First-principles data

With PBE+D3(BJ), we obtain for ReWS$_{2}$Se$_{2}$ (space group P-6m2, No. 187) (uniaxially strained by +1% along [1-100]) a DOS at E$_{F}$ of 0.449 states/eV per atom, an energy relative to the unstrained structure of 0.888 meV atom⁻¹ and a uniaxial stress (tension positive) of 1.732 GPa. With DFT-PBE, we obtain for VWS2Te2 (space group P3m1) a DOS at E$_{F}$ of 0.261 states/eV per atom, a near-E$_{F}$ spin polarization of -50.82 % and a largest atomic spin magnetic moment of 0.899 μB.